{"compound": "glassy In2O3", "system": "In atom (bonded to 6 O; 2.86 Å from the defect) at interstitial H (charge -1; as a hydroxyl; nearest metals In at 2.6 Å, In at 2.7 Å, In at 2.7 Å, In at 2.8 Å and In at 2.9 Å)", "method": "HSE06 on r²SCAN geometries", "remark": "such values missed their lab check, which had only other elements; a learned potential made the glass; it may ionize in a larger cell; metals trap two of the electrons, and in HSE06 such forms are almost never as stable as charge +1", "quadrupole coupling C_Q of ¹¹⁵In [MHz]": 296}
{"compound": "low-density a-InGaZnO4 (ρ = 5.24 g/cm³)", "system": "In atom (bonded to 6 O at 2.11 to 2.37 Å), quenched structure 1, no defects", "method": "DFT-r2SCAN", "remark": "such values missed their lab check, which had only other elements; a learned potential made the glass", "quadrupole coupling C_Q of ¹¹⁵In [MHz]": -143, "field-gradient asymmetry η": 0.71}
{"compound": "amorphous In-Ga-Zn oxide (In:Ga:Zn = 2:1:1)", "system": "In atom (bonded to 5 O; 2.65 Å from the defect) at interstitial H (charge +1; as a hydroxyl; nearest metals Ga at 2.4 Å, In at 2.7 Å, In at 2.8 Å, Ga at 2.9 Å and Zn at 3.0 Å)", "method": "HSE06 on r²SCAN geometries", "remark": "such values missed their lab check, which had only other elements; a learned potential made the glass", "quadrupole coupling C_Q of ¹¹⁵In [MHz]": 247}
{"compound": "amorphous In-Ga-Zn oxide (In:Ga:Zn = 3:1:2)", "system": "In atom (bonded to 6 O at 2.06 to 2.57 Å), defect-free, quenched sample 7", "method": "DFT-r2SCAN", "remark": "such values missed their lab check, which had only other elements; a learned potential made the glass", "quadrupole coupling C_Q of ¹¹⁵In [MHz]": -346, "field-gradient asymmetry η": 0.39}
{"compound": "a-InGaZnO (In:Ga:Zn = 2:2:1)", "system": "In atom (bonded to 6 O; 2.54 Å from the defect) at interstitial H (charge +1; as a hydroxyl; nearest metals Ga at 2.4 Å, In at 2.5 Å, Ga at 2.7 Å, Ga at 2.8 Å and In at 3.2 Å)", "method": "LAK on r²SCAN geometries", "remark": "such values missed their lab check, which had only other elements; a learned potential made the glass", "quadrupole coupling C_Q of ¹¹⁵In [MHz]": -285}
{"compound": "indium gallium oxide (amorphous, 3 In per 1 Ga)", "system": "In atom (bonded to 5 O; 3.06 Å from the defect) at an O vacancy holding two H (charge 0; as two H on metals; the missing O was bonded to 1 In and 2 Ga; nearest metals Ga at 1.8 Å, In at 2.2 Å, Ga at 2.5 Å, Ga at 2.9 Å and Ga at 3.5 Å)", "method": "DFT-r2SCAN", "remark": "such values missed their lab check, which had only other elements; a learned potential made the glass", "quadrupole coupling C_Q of ¹¹⁵In [MHz]": 236, "field-gradient asymmetry η": 0.33}
{"compound": "amorphous In-Ga-Zn oxide (In:Ga:Zn = 10:1:1)", "system": "In atom (bonded to 5 O; 2.42 Å from the defect) at an O vacancy (charge +2; the missing O was bonded to 4 In; nearest metals In at 2.3 Å, In at 2.4 Å, In at 2.4 Å, In at 2.8 Å and In at 3.4 Å)", "method": "LAK on r²SCAN geometries", "remark": "such values missed their lab check, which had only other elements; a learned potential made the glass", "quadrupole coupling C_Q of ¹¹⁵In [MHz]": 132}
{"compound": "amorphous In-Ga-Zn oxide (In:Ga:Zn = 3:1:1)", "system": "In atom (bonded to 6 O; 3.38 Å from the defect) at interstitial H (charge -1; as a hydroxyl; nearest metals In at 2.4 Å, In at 2.5 Å, In at 2.9 Å, Ga at 2.9 Å and Ga at 3.3 Å)", "method": "LAK on r²SCAN geometries", "remark": "such values missed their lab check, which had only other elements; a learned potential made the glass; metals trap two of the electrons, and in HSE06 such forms are almost never as stable as charge +1", "quadrupole coupling C_Q of ¹¹⁵In [MHz]": 182}